DFT results

Q: What does r2SCAN with half a core hole give for an O atom (neighbours Ga at 1.89 Å (which has 4 O), Ga at 1.91 Å (4 O), Zn at 1.95 Å (4 O); 2.12 Å from the defect) at an O vacancy (charge +2; the missing O was bonded to 2 In and 1 Ga; nearest metals Ga at 2.0 Å, In at 2.4 Å, Zn at 2.8 Å, Ga at 2.8 Å and In at 2.8 Å) in reduced-density amorphous InGaZnO₄ (ρ = 4.75 g cm⁻³) (remark: such values missed their lab check; a learned potential made the glass; includes a lasting rearrangement of the glass)?
A: The O K-edge NEXAFS onset shift referenced to the same atom without the defect is 0.07 eV and the O K-edge XAS spectral centroid relative to that of the same atom in the absence of the defect is -0.10 eV.